Computed values

crystal & theory & remark & additional surface stress [N/m] \\
\hline
−3% strained Si(111) with a mixed 2:1 CH$_3$/F termination & LDA & counted from the hydrogen-terminated face & 0.274 \\
CN on the C face of 3C-SiC(111) at +1% strain & PBEsol & counted from the hydrogen-terminated face & -1.98 \\
⅔ CN + ⅓ Sb on the Si face of 3C-SiC(111) & PBEsol & counted from the hydrogen-terminated face & -5.19 \\
⅓ CN + ⅓ H + ⅓ SiH3 on the C face of 3C-SiC(111) at +0.8% strain & PBEsol & counted from the hydrogen-terminated face & -0.849 \\